Calculated properties

Within PBEsol on HSE06 geometries, arsenic replacing indium in zinc-blende InP [#216] (charge +1, spin 1/2, about Td symmetry, nucleus: In with 4 P at 2.55 to 2.56 Å, 4.93 Å from the atom with the most spin, mean of 6 alike) (remark: the isotropic part lacks core polarization) is found to have an isotropic part of the ¹¹⁵In hyperfine interaction of 5.67 MHz and a ¹¹⁵In dipolar hyperfine coupling T (A∥ = A_iso + 2T) of 0.14 MHz.

Within r²SCAN+rVV10, the band of the rock of NH2 bonded to two Si (one mode per cell) at the reacting site after the step N-MoCl4* + NH3 → N-MoCl3(NH2)* + HCl (earlier: MoCl5 binds at N-H and loses Cl as HCl; one surface proton had also moved) on β-Si3N4(0001) with 6.0 NH2 and 6.0 NH per nm² (1.5 nm² cell) (remark: not checked against measurements; the product may have lower forms) is found to have an integrated IR absorption intensity per cell, polarised along the surface normal of 3.8 km/mol.

Within r2SCAN, phosphorus replacing nitrogen in 2H-AlN (total magnetic moment 0 μB for q = +4 and 1 μB for q = +3) (remark: it has rearranged away from the named sites; the same atoms are lower as another defect; an unsure charge correction; one vibration describes it poorly; one charge would lose its carrier to a band; such values missed their lab check) is found to have a ħω_eff, charge state q = +4, along the +4/+3 configuration coordinate of 45 meV, a HR factor, q = +3, starting at the q = +4 geometry of 68, a ħω_eff, charge state q = +3, along the +4/+3 configuration coordinate of 37 meV and an emission FWHM at 0 K for electron capture in charge state +4 of 0.56 eV.

Within RPBE ΔSCF on r²SCAN+rVV10 geometries, an N atom (bonded to H, C and Si) of intact adsorbed SiH2(NHtBu)2 on bare (111)-oriented copper surface (θ = 0.67 nm⁻²) (remark: not checked against measurements) is found to have a core-level N 1s binding-energy shift (relative to N bonded to H, C and Si in gaseous SiH2(NHtBu)2, after adding the adsorbate-free surface's work function) of -0.59 eV.

Potassium replacing zinc in wurtzite ZnO (charge 0, spin 1/2, about Cs symmetry, nucleus: Zn with 4 O at 1.96 to 1.99 Å, 3.34 Å from the atom with the most spin, mean of 2 alike) was studied in PBEsol on HSE06 geometries (remark: another electronic state than HSE06's), where its spin density integrated over the atom's Voronoi cell equals 0.002 electrons.

polar orthorhombic (Pca21) HfO2 with Y on 6.25% of the cation sites and Mo on 3.12% of the cation sites (fully relaxed Hf29Y2MoO64 supercell, one special quasi-random structure) was studied in r²SCAN+rVV10, where its crystallographic density equals 10.062 g/cm^3 and its effective phonon frequency of the polar modes equals 301 1/cm.

Within PBEsol on HSE06 geometries, gold replacing gallium in zinc-blende GaAs (charge 0, spin 1, about C3v symmetry, nucleus: As with 3 Ga at 2.42 to 2.43 Å and 1 Au at 2.47 Å, 2.47 Å from the atom with the most spin) (remark: the ground state is unsure; sensitive to the k-mesh; rough, as it's sensitive to the k-mesh; the isotropic part lacks core polarization; in a test radical the isotropic part was over 25% off the all-electron value) is found to have a ⁷⁵As isotropic hyperfine coupling constant a_iso of -10.4 MHz and an axial component T of the As-75 hyperfine tensor (A∥ = a_iso + 2T) of -4.27 MHz.

Within optB86b-vdW on r²SCAN geometries, vacancy-mediated migration of calcium in Os [#194] (replacing osmium, with an osmium-site vacancy as its partner) (remark: not checked against measurements) is found to have an activation energy for migration within the (001) plane of 2.94 eV, an upper bound on the 3D migration barrier of 3.08 eV, a peak energy of the highest impurity–vacancy exchange step, measured from the most strongly bound impurity–vacancy pair of 0.63 eV and an Eb(solute–vacancy), with Eb > 0 for attraction of 0.80 eV.

Within r²SCAN+rVV10//rev-vdW-DF2, cleavage of SiH2I2* into SiH2I* + I* on a tetragonal MoSi2(112) slab terminated by Si and pre-covered by 9.7 CO per nm² (slab cell with a surface area of 1.24 nm²) (remark: the same calculation in rev-vdW-DF2 missed its lab check on clean surfaces' barriers; the layer has a lower arrangement that the search missed; the barrier may be too high, as the path starts above the reactants' lowest state; the surface itself rearranges; counts from the reactant's rearranged layer; the top may be too high, as its layer is in a higher form than the reactant's; may include a further rebuilding of the surface) is found to have an ETS relative to the gas-phase reactant of 1.57 eV.

Within PBEsol ΔSCF on r²SCAN+rVV10 geometries, an O atom (in C2H3O2; bonded to C; accepting 2 H bonds from O) of reacted acetic acid (split into C2H3O2 (on Zr) and H (on O)) on OH-terminated m-ZrO2(001) (7.5 bridging OH nm⁻²) (θ = 0.93 nm⁻²) (remark: not checked against measurements; other products may be lower) is found to have an O 1s binding energy shift relative to O bonded to C in gas-phase AcOH of -1.63 eV.

Within LDA, ferroelectric orthorhombic (Pca2_1) HfO2 with 3.12% uncompensated oxygen vacancies (per O site) ((111) film, +2% biaxial strain, Hf32O62 supercell, uniform polarization reversal via the tetragonal phase) (remark: not checked against measurements; the tetragonal structure is distorted) is found to have a ferroelectric switching barrier of 67.0 meV per formula unit, an energy of the switched state relative to the initial state, with the dopant sites unchanged of 2.0 meV per formula unit and a spontaneous polarisation along c, taken as half the switched charge of 53.5 μC cm⁻².

Carbon replacing magnesium in rock-salt MgO (q = +2, C displaced from the lattice site after relaxation) was studied in PBEsol (partly with r²SCAN force constants) + T-matrix (remark: not checked against measurements; the defect's scattering is probably a little low; a charged defect's resonance can depend on the cell's size), where its lowest resonance frequency of phonon scattering from scattering phase shifts, sharp and broad resonances alike equals 5.5 THz.

a 5-atom Pd cluster on W(110), with half a layer of O in threefold hollows (2×1) (lowest form found, unreacted with the surface) was studied in r²SCAN+rVV10 (remark: this method missed its lab check; a larger cell may hold a lower, longer shape; rests on an intact structure that is metastable against reacting with the surface; this method wrongly makes the bulk metal magnetic; the flat form isn't level), where its formation energy per atom relative to the bulk metal equals 0.49 eV.

Within PBEsol on rescaled r²SCAN geometries, an unsupported (111) film with a thickness of 1.18 nm, made of Mo [#229] (13 atomic planes, ordered array of 5.8 N adatoms per nm² on the upper surface, at 300 K, current flow in the [1-21] direction) (remark: not checked against measurements) is found to have a G_ball/W (ΔEF = -0.2 eV) of 8.61 G₀/nm, a G_ball/W (ΔEF = -0.1 eV) of 8.66 G₀/nm, a G_ball/W (ΔEF = +0.1 eV) of 5.81 G₀/nm and a G_ball/W (ΔEF = +0.2 eV) of 6.00 G₀/nm.

the clean In0.5Ga0.5As(110) surface after uptake of 8.2 Cl atoms/nm² (1.46 nm² slab cell) was studied in r²SCAN+rVV10 (remark: a rebuilt layer, which a real surface needn't reach; from a provisional projection; the alloy is an ordered stand-in), where its initial mean ICOHP of the In–As back bonds that survive modification, for surface In that ends up lifted and bonded to 3 added Cl equals -4.68 eV and its mean ICOHP of unbroken In–As backbonds after surface modification (lifted surface In bound to 3 added Cl) equals -4.73 eV.

Hf0.5Zr0.5O2, tetragonal, S.G. P42/nmc, cation sites 9.38% La and 9.38% P (fully relaxed Hf13Zr13La3P3O64 supercell, one special quasi-random structure) was studied in PBEsol (remark: the same calculation in r2SCAN+rVV10 missed its lab check; the tetragonal cell is distorted, and is tetragonal only on average), where its ΔE relative to the monoclinic phase equals -120.3 meV per formula unit.

The reaction O-H* + AlMe3 → O-AlMe2* + CH4 (first ligand exchange) on OH-saturated 4H-SiC(0001) surface, one OH per top Si (A_cell = 0.98 nm²) was studied in transition-state theory on r²SCAN+rVV10 (remark: this method missed its lab check on barriers; a lower path may exist; on the hexagonally stacked one of this polytype's two terraces), where its log10 of the rate constant (s⁻¹) for reaction from the adsorbed state at 300 °C equals 9.0 and its log10 of the rate constant (s⁻¹) for reaction from the adsorbed state at 400 °C equals 9.5.

the reaction Al(MeCp)I* → Al(MeCp)* + I* on Al-terminated D023-ZrAl3(110) was studied in harmonic transition-state theory on rev-vdW-DF2 (remark: this method missed its lab check on barriers; no saddle was found on the path), where its log₁₀(k_−1/s⁻¹), reverse step, per site with θ = 1 for each reacting adsorbate, T = 300 °C equals 11.8.

An O atom (bonded to 4 Zn; 3.14 Å from the defect) at interstitial H (charge -1; as a hydroxyl; nearest metals In at 2.7 Å, Zn at 2.7 Å, Ga at 2.8 Å, Zn at 2.8 Å and Zn at 3.3 Å) in amorphous In-Ga-Zn oxide (In:Ga:Zn = 5:1:6) was studied in LAK on r²SCAN geometries (remark: such values missed their lab check; a learned potential made the glass; it may ionize in a larger cell; metals trap two of the electrons, and in HSE06 such forms are almost never as stable as charge +1), where its electric quadrupole coupling constant C_Q of the O-17 nucleus equals 2.90 MHz.

Within PBEsol on HSE06 geometries, the phosphorus-boron pair (P_Si–B_Si) in sinoite (Si2N2O) (charge +1, spin 1/2, about C1 symmetry, nucleus: Si with 1 O at 1.61 Å and 3 N at 1.70 to 1.82 Å, 1.82 Å from the atom with the most spin) (remark: not fully relaxed; the isotropic part lacks core polarization) is found to have an isotropic ²⁹Si hyperfine parameter A_iso of 15.3 MHz and a ²⁹Si anisotropic HFCC A_aniso (A∥ = A_iso + 2A_aniso) of 0.23 MHz.

Sn_Cu substitution at the (112)[1-10] STGB in θ-CuAl2 (with 1.21 solute atoms per square nanometre) was studied in r2SCAN (remark: not checked against measurements; may include another fault beside the boundary; a lower structure may exist), where its ΔE_seg, most stable site, referenced to the like site in bulk CuAl2 (negative for binding) equals -0.45 eV.

Within HSE06, F on O's site next to P on Si's site in ZrSiO4 [I41/amd] (charge +1, spin 1/2, about Cs symmetry, nucleus: F with 2 Zr at 2.09 to 2.23 Å and 1 O at 2.40 Å, part of the defect, 2.65 Å from the atom with the most spin) (remark: this charge is never the stable one; in a test radical the isotropic part was over 25% off the all-electron value) is found to have a ¹⁹F isotropic hyperfine interaction A_iso of -0.19 MHz and an anisotropic ¹⁹F hyperfine constant b (A∥ = a + 2b) of 2.28 MHz.

As measured, Ni (fcc, Fm-3m) has a mean surface energy of 2.27 J/m² (best value, extrapolated to 0 K). Within PBEsol, the (243) surface of Ni [#225] (miscut from (111), without reconstruction) (remark: not checked against measurements) is found to have a γ_surf of 2.64 J/m².

An I atom (bonded to Si, and to Ta of the surface; one of 2 alike) of intact adsorbed SiH2I2 on uncovered, distorted (100) face of TaN in its cubic phase (θ = 0.65 nm⁻²) was studied in r²SCAN+rVV10 (remark: the thin slab distorts; the surface is metastable, as it has a lower form; at best metastable, as a reacted form is lower), where its d(I–Si) equals 2.80 angstrom, its adsorbate–surface I–Ta bond length equals 2.94 angstrom and its z − z(top heavy atom of the adsorbate-free surface) equals 2.3 angstrom.

Within RPBE ΔSCF on r²SCAN+rVV10 geometries, a C atom (in C13H17HfO; bonded to 3 H and C; 3.1 Å above the adsorbate-free surface's top heavy atom) of reacted Hf(MeCp)2Me(OMe) (split into C13H17HfO (on O) and CH3 (on Ru)) on Ru(0001)-(2×2) with 0.25 ML of O in hcp sites (θ = 0.57 nm⁻²) (remark: its lab check passed, but had no case like this; other products may be lower) is found to have an EB(C 1s) (EF = 0, calibrated to one experimental line) of 285.03 eV.

One impact of a neutral 15 eV Ar atom on chlorinated m-HfO2(-111) with 2.3 terminal Cl and 6.9 bridging Cl per nm² (incident along the normal, aimed at a point 0.1 Å from the highest atom, which is Cl, on a line that passes 0.07 Å from Cl 2.1 Å above the top and 0.70 Å from Hf 0.2 Å below the top, slab at 0 K, depths below the host's highest atom, negative above it) was studied in r²SCAN molecular dynamics (remark: one trajectory, not a mean), where its instantaneous separation r between the projectile and its nearest neighbour at 1.3 fs equals 3.69 angstrom, its instantaneous separation r between the projectile and its nearest neighbour at 8.9 fs equals 3.04 angstrom, its instantaneous separation r between the projectile and its nearest neighbour at 16.6 fs equals 2.41 angstrom, its instantaneous separation r between the projectile and its nearest neighbour at 26.1 fs equals 1.85 angstrom, its instantaneous separation r between the projectile and its nearest neighbour at 29.8 fs equals 1.82 angstrom and its instantaneous separation r between the projectile and its nearest neighbour at 64.9 fs equals 2.99 angstrom.

the first transition state in the aqueous cleavage of the In-O bond of In(OH)2(H2O)-OSn(OH)3 (a cluster model of an oxide of In, Ga, Zn or Sn, such as IGZO or ITO) by oxalic acid (3 further explicit waters, etchant at 1 mol/L, a path on which the metal first binds the new group; at this point: In-O forms) was studied in ωB97M-V/SMD//B3LYP-D4, where its Wiberg index of the developing In···O bond equals 0.09.

Within HSE06 ΔSCF on r²SCAN+rVV10 geometries, a C atom (in C6H14NSi; bonded to 3 H and Si; one of 2 alike) of the adsorbed product of the step O-H* + SiMe3(NC4H8) → O-SiMe2(NC4H8)* + CH4 on OH-terminated amorphous SiO2 (4.1 OH nm⁻²) (θ = 0.69 nm⁻²) (remark: not checked against measurements; one small patch, and a learned potential made the glass; the surface is metastable, as it has a lower form; the product may have lower forms) is found to have a core-level C 1s binding-energy shift (relative to C bonded to 3 H and Si in gaseous SiMe3(NC4H8)) of 0.35 eV.

The etch step H(g) → H (on the site's neighbour Ge), with the surface's Ge-Ge parted (the first reaction of H• near the Ge-Ge back bond of (*Ge)3GeF) on F-terminated Ge(111) (one F per surface Ge atom) (A_cell = 1.25 nm²) was studied in r²SCAN+rVV10 (remark: not checked against measurements; a state is metallic, and so sensitive to the k-mesh; a structure isn't fully relaxed), where its product energy minus the sum of the isolated reactant energies equals -0.97 eV.

A free-standing 2 nm thick (0001) film of Cu2Al3 [P-3m1] (20 atomic layers, both faces Al-terminated and cut 0.95 Å above the next Cu layer, 300 K, current along [1-100]) was studied in r2SCAN (remark: not checked against measurements; magnetic here, unlike the bulk, perhaps spuriously; another spin state competes), where its G_ball/W equals 15.1 G₀/nm, its ballistic electrical conductance divided by cross-section area equals 0.587 ×10¹⁵ S/m², its Sharvin conductance per unit area relative to the bulk value equals 1.05, its ratio of electrical conductivity to that of the bulk for a common constant relaxation time equals 0.903 and its relative contribution of the majority spin channel to the total ballistic conductance equals 53 %.

the gas-phase formation of ZrCl3F and SiClF3 from ZrCl4 and SiF4 via ligand exchange was studied in ωB97X-D3(BJ), where its activation entropy ΔS‡ at 298 K and 1 bar relative to the separated reactants, singlet path equals -152.3 J/(mol K) and its zero-point vibrational energy contribution to the TS enthalpy relative to the separated reactants, singlet path equals 1.9 kJ mol⁻¹.

Within r²SCAN+rVV10//rev-vdW-DF2, the reaction SiH3Cl* → SiH3* + Cl* on Si-terminated PtSi(011) (axes b < a < c) precovered with 3.8 CH2CHCH2 per nm² (slab cell with a surface area of 1.58 nm²) (remark: the same calculation in rev-vdW-DF2 missed its lab check on clean surfaces' barriers; the barrier may be too high, as the path starts above the reactants' lowest state) is found to have an Ea from the adsorbed reactant of 1.23 eV, an activation barrier for the back reaction starting from separately adsorbed products of 1.95 eV, an ETS relative to the gas-phase reactant of 0.85 eV and a change in apparent activation energy relative to the clean surface, both measured from the gas phase of 0.78 eV.